Computed values

We ran PBEsol on the band of the O-H stretch of hydrogen-bonded OH bonded to two Zn (one mode per cell) at the reacting site before the step O-AlCl2* + H2O → O-AlCl(OH)* + HCl (earlier: AlCl3 monomer binds at O-H and loses Cl as HCl) on amorphous InGaZnO4 with 6.9 OH per nm² (1.2 nm² cell) (remark: such values missed their lab check in r2SCAN+rVV10; one small patch, and a learned potential made the glass) and found that its harmonic vibrational frequency is 3429 cm^-1. When Zn_i diffusion in MoC (No. 187) is calculated with PBEsol on r2SCAN geometries (remark: not checked against measurements), the migration barrier within the (001) plane is 1.89 eV, the upper bound on the migration barrier for three-dimensional diffusion is 5.03 eV and the formation energy of the highest transition state for Zn migration, referenced to bulk Zn is 8.51 eV. When a C atom (bonded to H, 2 C and Ru; one of 7 alike) of intact adsorbed RuCp2 on clean β-Si3N4(0001) slab (adsorbate coverage of 0.67 per nm²) is calculated with PBEsol ΔSCF on r2SCAN+rVV10 geometries (remark: its lab check passed, but had no case like this; the surface is metastable, as it has a lower form; partly dissociated, with a bond stretched by over 18%), the C 1s core-level binding energy (CLBE, from the surface's pre-adsorption vacuum level, aligned to one measured peak) is 290.88 eV. When the reaction of [RuO(OH)4] with C3H4O4 in water to give [RuO2(C3H3O4)(OH)(H2O)] and H2O (ligand, in any protonation state: malonate) is calculated with PBE0-D3(BJ)/SMD//B3LYP-D4 with no outer waters (remark: not checked against measurements, and ωB97M-V/SMD's mean absolute error on binding constants is 9.3 log units), the log_10 K (25 °C) is -0.4. When N on O's site next to a vacancy of O in rutile GeO2 (P42/mnm) (charge +4, C1 but nearly Cs symmetry, local vibrational mode: the highest of 2, mainly a stretch of O-N) is calculated with RPBE at r2SCAN's lattice (remark: its lab check passed, but had no case like this), the harmonic frequency is 1188 cm^-1. We ran r2SCAN on an In atom (bonded to 5 O at 2.06 to 2.28 Å) in amorphous In-Ga-Zn oxide (In:Ga:Zn = 5:1:6) (defect-free, quenched sample 5) (remark: such values missed their lab check, which had only other elements; a learned potential made the glass) and found that its C_Q (e²qQ/h) of ¹¹⁵In is 184 MHz and its quadrupolar asymmetry parameter ηQ is 0.59. When a single Zr adatom at a close-packed step of Ta(110) is calculated with transition-state theory on PBEsol (remark: the same calculation in r2SCAN+rVV10 missed its lab check on barriers; the prefactor is assumed, and may be tenfold off), the frequency per pathway of exchange descent at the step edge at 25 °C is 190 s⁻¹, the frequency per pathway of exchange descent at the step edge at 100 °C is 19000 s⁻¹, the frequency per pathway of exchange descent at the step edge at 250 °C is 3.5e+06 s⁻¹ and the frequency per pathway of exchange descent at the step edge at 400 °C is 6.5e+07 s⁻¹. We ran HSE06 on r2SCAN geometries on an In atom (neighbours O at 2.03, 2.13, 2.19 and 2.22 Å; H at 1.84 Å; nearest metal Zn at 3.12 Å; 1.84 Å from the defect) at an O vacancy holding one H (charge 0; as H on metal; the missing O was bonded to 2 In and 1 Zn; nearest metals Zn at 1.8 Å, In at 2.2 Å, In at 2.3 Å, Zn at 2.9 Å and Ga at 3.5 Å) in amorphous In-Ga-Zn oxide (In:Ga:Zn = 2:1:2) (remark: not checked against measurements; a learned potential made the glass; it may ionize in a larger cell; this method's Ga and In couplings were 30 to 70% too small in two measured radicals; the isotropic part lacks core polarization; this form is never the stable one in HSE06) and found that its isotropic ¹¹⁵In HFCC is 774 MHz, its smallest-magnitude principal value of the ¹¹⁵In hyperfine tensor is 750 MHz, its intermediate-magnitude principal value of the ¹¹⁵In hyperfine tensor is 751 MHz and its ¹¹⁵In HFCC (largest-magnitude principal component) is 821 MHz. We ran r2SCAN+rVV10//rev-vdW-DF2 on Ti(CH3)Cl3/Al3Ti(110) (Al termination, CH3CH(CH2)CH3 precoverage 3.6 nm⁻²) (A = 1.4 nm²) (remark: the same calculation in rev-vdW-DF2 missed its lab check on clean surfaces; it binds differently on the clean surface) and found that its change in E_ads with respect to the pristine surface (positive = less strongly bound) is 1.78 eV. When a Ti atom (bonded to 1 O at 1.97 Å and 5 N at 2.10 to 2.15 Å; 2.0 Å from the defect's centre; in the electrode's outer plane) at an O vacancy (2.0 Å into the amorphous ZrO2 from the electrode's outer plane) in a stack of amorphous ZrO2 film with TiN(001) top and bottom electrodes and 5.2 × 10¹⁴ cm⁻² of extra oxygen is calculated with r2SCAN ΔSCF (remark: atoms' shifts narrowly missed their lab check; one small model of the interface; includes a wider rearrangement of the stack; atoms move off their sites; the defect has rebonded away from its first site), the Ti 2p3/2 BE (vs. EF, calibrated to one measured line) is 455.85 eV and the Ti 2p core-electron binding energy (CEBE) minus its mean inside the electrode without the defect is 0.76 eV. We ran RPBE//rev-vdW-DF2 on Ni(CH2CHCH2)2* on Al/Ni-terminated NiAl(110) precovered with 5.3 C2H5/nm² (A = 0.94 nm²) (remark: the same calculation in rev-vdW-DF2 missed its lab check on clean surfaces; the layer has a lower arrangement that the search missed) and found that its adsorption energy, with more negative values meaning stronger binding is 0.34 eV. We ran HSE06 on r2SCAN+rVV10 geometries on layered hexagonal (held flat) GaN with Li on 2.08% of the cation sites and Hf on 4.17% of the cation sites (stress-free, one quasi-random Ga45Hf2LiN48 cell) (remark: not checked against measurements) and found that its energy above the wurtzite phase is 414.3 meV per formula unit. When one Xe atom in amorphous TiSi2O6 (at one cell's lowest site, centred 3.02 Å from the nearest atom of the undisturbed glass, closest contact Xe to O 3.22 Å, at rest) is calculated with r2SCAN+rVV10 (remark: a learned potential made the glass), the net atomic charge on Xe (Bader) is 0.05 e, the greatest distance moved by any atom of the glass is 0.20 Å and the strain energy E_strain of the host glass is 0.06 eV. When SiHCl2* on CO-precovered Si-terminated t-MoSi2(112) (9.7 CO per nm²) (A = 1.24 nm²) is calculated with rev-vdW-DF2 (remark: the surface itself rearranges; the layer rearranges into a higher form than its reference, and a lower one may exist; an adsorbed state may be short-lived; the layer has a lower arrangement that the search missed; may include a further rebuilding of the surface), the shortest bond from adsorbate Si to surface Si is 2.39 Å, the longest intra-adsorbate Cl-Si bond length is 2.08 Å and the intramolecular Si–H bond length of the adsorbed species is 1.49 Å. When the point defect Si_i in β-Ga2O3 (direction-averaged, defect charge +4, carrier-phonon scattering not included) is calculated with PBEsol (partly with r2SCAN force constants) + T-matrix and Boltzmann transport (remark: the same calculation in r2SCAN missed its lab check on dopants that give free carriers; the defect's scattering is probably a little low; rough, as a distortion around the defect is nearly unstable), the critical defect density nc for a 10% loss of lattice thermal conductivity (LTC) at 300 K is 6.6e+18 cm^-3 and the critical defect density nc for a 50% loss of lattice thermal conductivity (LTC) at 300 K is 1e+20 cm^-3. When the aqueous cleavage of the Si-O bond of Si(OSiH3)2(O⁻)-OSiH3 (a cluster model of SiO2 in an alkali) by HF with H3O⁺ (with 3 extra water molecules treated explicitly, 1 mol L⁻¹ preassembled etchant, via an associative pathway) is calculated with PBE0-D3(BJ)/SMD//B3LYP-D4 (remark: this method missed its lab check; the change with temperature is unreliable), the log10(k_Eyring/s⁻¹) per bond at 80 °C with 1 mol/L pre-associated etchant is 5.4. We ran B2GP-PLYP-D3(BJ)//ωB97X-D3(BJ) on the gas-phase dissociative electron attachment e⁻ + YCl3(PMe3) → YCl2(PMe3) + Cl⁻ (remark: not checked against measurements) and found that its thermochemical threshold Eth(0 K) is 2.31 eV. When interstitial W in monoclinic HfO2 (P21/c) (net spin 0 μB at charge +2 and 1 μB at charge +1) is calculated with HSE06 + one-dimensional multiphonon theory (remark: near or past the s-wave limit, so it only shows fast capture; depends on where the coupling is taken; such values missed their lab check badly, and real capture can be far faster), the direct NMP electron capture cross section, 300 K, charge state +2 is 1.7e-14 cm², the direct NMP electron capture cross section, 150 K, charge state +2 is 2.6e-14 cm², the direct NMP electron capture cross section, 450 K, charge state +2 is 1.5e-14 cm², the Cn (300 K, direct multiphonon capture, defect charge q = +2 before capture) is 1.6e-07 cm³/s and the activation energy of the electron capture cross-section near 300 K, charge state +2 is -0.01 eV. When interstitial Ag in amorphous HfSiO4 (net charge +2, Fermi energy at midgap, cell average over ground-state sites) is calculated with PBEsol on r2SCAN geometries (remark: not checked against measurements; a learned potential made the glass), the solution energy referenced to bulk Ag is 3.19 eV and the solution energy relative to a free Ag atom is 0.10 eV. When H diffusion along the coincidence interface of Cu(111) with two sheets of graphene (12:13 surface unit cell match, twist angle 16.1°, graphene strain -1.5% and -1.5%) is calculated with rev-vdW-DF2 (remark: the same calculation in r2SCAN missed its lab check; an idealized interface), the activation energy for migration of interstitial H along [-101] is 0.17 eV and the activation energy for migration of interstitial H along [1-21] is 0.17 eV. When an O atom (in HO2Ru; bonded to Ru, and to 2 Si of the surface) of reacted RuO4 (split into HORu (with H from the slab, on C) and 3 × O (on Si)) on Si(111)–CH3 (one Si–CH3 bond on each surface Si) (adsorbate coverage of 0.87 per nm²) is calculated with HSE06 ΔSCF on r2SCAN+rVV10 geometries (remark: not checked against measurements; other products may be lower), the O 1s binding energy shift relative to O bonded to Ru in gas-phase RuO4 is -3.58 eV. We ran PBEsol + harmonic transition-state theory on rescaled r2SCAN geometries and vibrations on Br_i diffusion in TiSi (No. 62) (in its stable configuration Br displaces Si and occupies its site, along [010], where diffusion is fastest, HBr and H2 partial pressures of 1 bar each, dilute limit assumed, compound formation neglected) (remark: not checked against measurements; the lowest interstitial has a host atom off its site, which may take a high barrier to reach; in the undisturbed crystal it would dissolve less, bind to vacancies more strongly and perhaps move faster; the small cell strains the interstitial, raising its energy; the small cell strains the saddle, raising its energy; one saddle of the network is mostly a move of host atoms, with an assumed prefactor; reaching this path from the most stable site may cost more) and found that its log₁₀[Φ/(atoms m⁻¹ s⁻¹)] at 100 °C is -91.0, its log₁₀[Φ/(atoms m⁻¹ s⁻¹)] at 400 °C is -43.1 and its log₁₀[Φ/(atoms m⁻¹ s⁻¹)] at 800 °C is -20.8. We ran LDA on r2SCAN+rVV10 geometries on a hexagonal wurtzite Ga0.67Sc0.33N(0001) slab between the N-terminated (111) surfaces of two HfN electrodes shorted together (8 cation layers, ordered alloy whose minority cations form zigzag chains, rocksalt HfN pseudomorphic to the film, single ferroelectric domain, abrupt junctions) (remark: the same calculation in r2SCAN+rVV10 missed its lab check; an electrode reconstructed; includes any change in the interface's bonding) and found that its electron barrier change ΔΦn upon polarization switching (away from the electrode minus toward it) is 1.42 eV. We ran RPBE//rev-vdW-DF2 on the reaction Pt(CH2CHCH2)2* → Pt(CH2CHCH2)(CH2CHCH)* + H* on Si-terminated PtSi(011) (axes b < a < c) precovered with 5.7 I per nm² (1.58 nm² cell) (remark: the surface itself rearranges; the layer rearranges into a higher form than its reference, and a lower one may exist; an adsorbed state may be short-lived; only an estimate, as no saddle converged; the reactant is unbound in this method, so this means little) and found that its forward barrier Ea,fwd, referenced to the adsorbed reactant is 1.06 eV.